r²SCAN+rVV10 predicts that Ba2OS (R-3m) has a formation enthalpy of -2.55 eV per atom.
Boltzmann equation in PET-MAD, on a structure that the potential relaxed and DFT didn't gives Al2LiAsS2 (I-4) (temperature: 300) a coherence fraction κC/κL at room temperature (MLIP, BTE) of 1.18 %, a relative contribution of four-phonon processes to the scattering of heat-carrying modes at room temperature, from the Boltzmann transport equation with a machine-learned potential of 7.4 %, a phonon MFP at 50% of cumulative κL at room temperature from the Boltzmann transport equation with an MLIP of 314.0 nm, a lattice thermal conductivity along the a axis at room temperature from the Boltzmann transport equation with a machine learning interatomic potential of 17.13 W/(m K), a lattice thermal conductivity along the b axis at room temperature from the Boltzmann transport equation with a machine-learning potential of 17.13 W/(m K) and a lattice thermal conductivity κL in the c direction at room temperature from the phonon BTE with a machine learning interatomic potential of 17.40 W/(m K).
r²SCAN+rVV10 predicts that Li2AgSb (F-43m) has a density ρ of 5.67 g/cm^3 and a cohesion energy of 2.79 eV per atom.
r²SCAN gives VSi2 (Fddd) a density ρ of 4.75 g/cm^3, a cohesion energy of 5.12 eV per atom and a DOS(EF) of 0.475 per eV per atom. In the lab, VSi2 (CrSi2 type, P6222) shows a density of 4.71 g/cm³ (X-ray).
r²SCAN gives C1b SnPtMn a formation enthalpy of -0.55 eV per atom.
HSE06 gives InCsSe2 (C2/c) a theoretical Eg (direct) of 2.71 eV.
r²SCAN+rVV10 predicts that a (211)-oriented surface of SF7B (I222) has a surface energy γ of 0.06 J/m2.
r²SCAN gives InSc3O6 (Pcca) a B0 of 178 GPa.
an independent-particle absorption spectrum (r²SCAN, shifted to HSE06's gap) gives TiZr3Pb4O12 (Pm) (gap: HSE06, wavelength: 589, thickness: 500) a theoretical offset of the absorption edge above Eg of 0.17 eV, a refractive index at 589 nm of 2.40 and a birefringence (λ = 589 nm) of 0.055.
Boltzmann equation in PET-MAD, on a structure that the potential relaxed and DFT didn't predicts that AlMg2LiS4 (I-4) (temperature: 300) has a MLIP-BTE ⟨κ_lat⟩ at room temperature of 19.55 W/(m K), a κph at room temperature along the most thermally conductive direction, from the BTE using a machine learning potential (MLP) of 20.40 W/(m K), a phonon thermal conductivity κph in the direction where it is lowest, from the Boltzmann equation with an ML potential at room temperature of 17.84 W/(m K), a max-to-min anisotropy ratio of the phonon thermal conductivity at room temperature from BTE calculations with a machine-learned force field of 1.14, an orientation-averaged phonon thermal conductivity at room temperature excluding phonon-isotope scattering (BTE with MLIP force constants) of 20.09 W/(m K) and an avg. phonon linewidth/frequency (300 K, BTE, ML potential) of 0.66 %.
r²SCAN+rVV10 predicts that AlScBr4Cl2 (C2) has a magnetization M of 0.00 Bohr magnetons per atom.
r²SCAN predicts that Nb3TiO6 (R-3) has a shear modulus of elasticity of 79 GPa and a Young's modulus of 205 GPa.